According to DFT (PBEsol), the band of the bend of OH bonded to Hf (mixed with the bend of OH bonded to two Hf; Hf-O stretch of OH bonded to two Hf; the lower in wavenumber of 2 such; one mode per cell) on amorphous HfO2 with 6.7 OH/nm² (computational cell 1.2 nm² in area) (remark: such values missed their lab check in r2SCAN+rVV10; one small patch, and a learned potential made the glass) has a ν̃_harm of 525 cm-1.
According to r2SCAN meta-GGA, one impact of a neutral 5 eV O atom on amorphous SiO2 with 1.4 free OH groups per nm² (incident along the normal, aimed at a point 0.1 Å from the highest Si atom, on a line that passes 1.28 Å from O at the top and 1.96 Å from H 0.1 Å above the top, slab at 0 K, at the moment of the greatest force on the projectile) (remark: not checked against measurements; one trajectory, not a mean; a learned potential made the glass) has an E_pot − E_pot(slab at rest, projectile at ∞) of 2.55 eV.